DFT results

Sn6Cd6IrLa4 in Im-3m
functional: PBEsol
magnetic moment: 0.00 μB per atom

In2MnO4 in Imma
functional: r2SCAN+U
magnetic moment: 0.00 μB per atom

SrGd11Cu3ZrO24 in P1
functional: HSE06
remark: the magnetic order is undecided
magnetic moment: 0.17 μB per atom

BaMg3Ga2Ge2O10Cl2 in P-1
functional: r2SCAN
magnetic moment: 0.00 μB per atom

Be2Pd3Ca in P6/mmm
functional: r2SCAN
magnetic moment: 0.00 μB per atom

Y2SiTe4 in R-3m
functional: r2SCAN+D4
magnetic moment: 0.00 μB per atom

Ca3ScAlSiS8 in Pc
functional: r2SCAN
magnetic moment: 0.00 μB per atom

Zn2Pd5Ca in I4/mmm
functional: r2SCAN
magnetic moment: 0.00 μB per atom

CsScSe2 in R-3m
functional: HSE06
magnetic moment: 0.00 μB per atom

ScBa31O31N in P4mm
functional: r2SCAN0
magnetic moment: 0.00 μB per atom

Ta3Si4N9 in P-6m2
functional: r2SCAN
magnetic moment: 0.04 μB per atom

TiV4O12 in R-3
functional: r2SCAN+U
magnetic moment: 0.00 μB per atom

RhZnSb in R-3m
functional: r2SCAN+rVV10
magnetic moment: 0.00 μB per atom

Ba2PbB6O12 in R-3
functional: r2SCAN
magnetic moment: 0.00 μB per atom

Ba6SrCuSn8O24 in Amm2
functional: r2SCANh
remark: the magnetic order is undecided
magnetic moment: 0.03 μB per atom

HfPdS2 in P3m1
functional: r2SCAN
magnetic moment: 0.00 μB per atom